First-principles data

When Cr₂ScTlO₈ [P3̄m1] is calculated with r²SCAN+U, the magnetic moment per atom is 0.00 μ_B/atom.

We ran r²SCAN+rVV10 on Bi₂Ti₂SrO [P4/mmm] and found that its magnetic moment per atom is 0.00 μ_B/atom.

When strontium cerate (SrCeO₃) [R3c] is calculated with r2SCAN, the magnetic moment per atom is 0.00 μ_B/atom.

When HgCuSe₂ [I4̄2d] is calculated with r2SCAN, the magnetic moment per atom is 0.00 μ_B/atom.

When MnH₆C₂P₂O₆ [P1̄] is calculated with r2SCAN (remark: the magnetic order is undecided), the magnetic moment per atom is 0.29 μ_B/atom.

When Zn₃Fe₁₃ [Amm2] is calculated with r2SCAN, the magnetic moment per atom is 2.13 μ_B/atom.

We ran r2SCAN on Ga₂HgSe₃ [P2₁/m] and found that its magnetic moment per atom is 0.00 μ_B/atom.

When Cr₃RbO₈ [C2/m] is calculated with r²SCAN+U, the magnetic moment per atom is 0.00 μ_B/atom.